DFT results

DFT (r2SCAN) gives Ce2AgP2N (C2/m, No. 12) a states at the Fermi level per eV per atom of its element (Ce 5d) of 0.084, a states at the Fermi level per eV per atom of its element (Ce 4f) of 2.67, a states at the Fermi level per eV per atom of its element (Ag 4d) of 0.022, a states at the Fermi level per eV per atom of its element (P 3p) of 0.051 and a states at the Fermi level per eV per atom of its element (N 2p) of 0.020.
DFT (r2SCAN) gives NiCo4VS8 (R3m) a mean electron mass of 1.00 m_e.
DFT (r2SCAN) predicts that the lanthanum palladium silicide La2Pd2Si (Immm, No. 71) has an absorption of a small sphere in water (400 to 700 nm) of 16 μm²/μm³ and an absorption of a small sphere in water (700 to 1350 nm) of 5.1 μm²/μm³.
DFT (r2SCAN) gives intermetallic Mg2NiPt9 (P4/mmm, No. 123) a volume of 14.9 Å³/atom.
DFT (r2SCAN) gives the cobalt manganese sulfide CoMn2S4 (C2/m, No. 12) a mean Bader basin volume (Co) of 10.2 Å³, a mean Bader basin volume (Mn) of 9.8 Å³ and a mean Bader basin volume (S) of 21.4 Å³.
r²SCAN + SOC gives C17H13NO5 (P-1, No. 2) a valence spin splitting of 0.00 meV, a valence spin splitting coefficient α of 0.00 eV Å, a conduction spin splitting of 0.00 meV and a conduction spin splitting coefficient α of 0.00 eV Å.
r²SCAN+rVV10 shifted to the HSE06 gap predicts that C4H10CuN12 (P21/c) has an onset of direct absorption at 1 per μm of 3.58 eV, a theoretical onset above band gap of 0.09 eV, an onset of direct absorption at 10 per μm of 5.21 eV, a direct absorption at 589 nm of 0.00 per μm and an efficiency of an ideal solar cell 0.5 μm thick by direct absorption of 0.8 %.
DFT (r2SCAN) predicts that intermetallic CaMg6Zn2 (P4/mmm, No. 123) has an absorption of a small sphere in water (400 to 700 nm) of 8.5 μm²/μm³ and an absorption of a small sphere in water (700 to 1350 nm) of 2.4 μm²/μm³.
DFT (r2SCAN) predicts that intermetallic TiIrCu (Cmcm, No. 63) has a unscreened plasma energy of free electrons of 3.75 eV, a least unscreened plasma energy over polarisations of 3.13 eV, a lowest plasmon of 13.15 eV, a sunlight absorbed by an opaque piece of 41 %, a daylight through a 10 nm film of 21 % and a width of hyperbolic range of 0.00 eV.
DFT (r2SCAN) predicts that ScTi2B6 (P6/mmm) has a quadrupole coupling size (Ti) of 15.0 MHz, a highest NQR line (Ti) of 3.21 MHz, a field gradient Vzz (B) of 0.41 ×10²¹ V/m², a field gradient's asymmetry (B) of 0.88, a quadrupole coupling size (B) of 0.403 MHz and a highest NQR line (B) of 0.226 MHz.
r²SCAN+U gives MnFe3Sn2(PO4)6 (R3, No. 146) an elastic constant (C11) of 234 GPa, an elastic constant (C12) of 133 GPa, an elastic constant (C13) of 87.9 GPa, an elastic constant (C33) of 169 GPa, an elastic constant (C44) of 49.3 GPa and an elastic constant (C14) of 4.5 GPa.
DFT (r2SCAN) predicts that the sodium lithium ruthenium oxide NaLiRuO3 (C2/m, No. 12) has a mean Bader charge (Na) of 0.87 e, a mean Bader charge (Li) of 0.91 e, a mean Bader charge (Ru) of 1.78 e and a mean Bader charge (O) of -1.18 e.
DFT (r2SCAN) gives ordered Mg0.5Zn0.5Ag3 (P-6m2, No. 187) a bulk modulus of 96 GPa.
DFT (r2SCAN) predicts that intermetallic Ti2Ga3 (Fdd2, No. 43) has a states at the Fermi level of 0.49 per eV per atom.
hybrid DFT (HSE06) gives VS2Br2 (C2/m, No. 12) a theoretical least direct gap of 2.59 eV.
r²SCAN+rVV10 predicts that C24H38Cu4I6N4O4 (P-1, No. 2) has an elastic constant (C45) of -1.1 GPa, an elastic constant (C46) of 1.1 GPa and an elastic constant (C56) of -0.8 GPa.
r²SCAN + SOC predicts that Ti2NbCo9 (R-3m) has a magnetic anisotropy constant of 0.68 MJ/m³, a magnetic anisotropy energy of 0.070 meV per magnetic atom, a magnetic anisotropy field of 2.0 T, a magnetic hardness parameter of 1.06, a bound on the energy product of 151 kJ/m³ and a spin magnetisation of 0.87 T.
DFT (r2SCAN) gives intermetallic SrHg2 (P6/mmm, No. 191) an interband ε2 (0.5 eV) of 52, an interband ε2 (0.75 eV) of 25, an interband ε2 (1 eV) of 22, an interband ε2 (1.25 eV) of 21, an interband ε2 (1.5 eV) of 21 and an interband ε2 (2 eV) of 13.
r²SCAN+rVV10 shifted to the HSE06 gap predicts that the cesium erbium niobium bromide CsErNb6Br18 (P-31c, No. 163) has a refractive index at long wavelengths of 2.63, an electronic permittivity of 6.89, a refractive index at 589 nm of 2.23, a birefringence at long wavelengths of 0.057, a birefringence at 589 nm of 0.023 and an onset of direct absorption at 1 per μm of 1.37 eV.
DFT (r2SCAN) gives In2BP3O12 (P63/m, No. 176) a quadrupole coupling size (B) of 2.34 MHz, a highest NQR line (B) of 1.17 MHz, a field gradient Vzz (P) of 3.77 ×10²¹ V/m² and a field gradient's asymmetry (P) of 0.52.
DFT (r2SCAN) gives YRh2B (P6222) a field gradient Vzz (Y) of -4.50 ×10²¹ V/m², a field gradient's asymmetry (Y) of 0.20, a field gradient Vzz (Rh) of -8.10 ×10²¹ V/m², a field gradient's asymmetry (Rh) of 0.77, a field gradient Vzz (B) of -1.04 ×10²¹ V/m² and a field gradient's asymmetry (B) of 0.93.
DFT (r2SCAN) gives intermetallic La6RhIr2 (C2/c, No. 15) a resistivity times mean free path along worst axis of 37.6 ×10⁻¹⁶ Ω m².
r²SCAN+rVV10 shifted to the HSE06 gap gives Rb2NaNpS4 (P2/m) a refractive index at long wavelengths of 2.30, an electronic permittivity of 5.27, a refractive index at 589 nm of 3.45, a birefringence at long wavelengths of 0.348, a birefringence at 589 nm of 2.555 and an onset of direct absorption at 1 per μm of 1.87 eV.
r²SCAN+rVV10 predicts that Hg3TeCl4 (Pbca, No. 61) has an electrons per atom (filled shells, Cl 3p) of 5.6 and a band centre from the valence band top (filled shells, Cl 3p) of -1.73 eV.